CuPt-ordered GaP0.5As0.5 | DFT (PBEsol) | energy relative to the P-4m2 ordering 1.656 meV atom⁻¹
GaAlP2 in F-43m | DFT (PBEsol) | energy relative to the P-4m2 ordering -0.782 meV atom⁻¹
orthorhombic ordered In0.5Ga0.5Sb in Ima2 | r2SCAN+D4 (remark: doubtful: it includes the strain energy of another functional's geometry) | energy relative to the P-4m2 ordering 3.525 meV atom⁻¹
Hf3ZrO8 in C2/c | DFT (PBE) | energy relative to the P-4m2 ordering -0.258 meV atom⁻¹
orthorhombic AlGaPAs in I2_12_12_1 | DFT (PBEsol) | energy relative to the P-4m2 ordering 1.474 meV atom⁻¹